DFT results

r2SCAN+rVV10 run on MeSH adsorbed on bare α-MoO3(010), intact molecule, surface coverage 0.77 nm^-2 (remark: the gap nearly closes, so it's sensitive to the cell and method) finished: net Bader charge on the adsorbate = 0.10 e, vacuum level shift on adsorption = -0.40 eV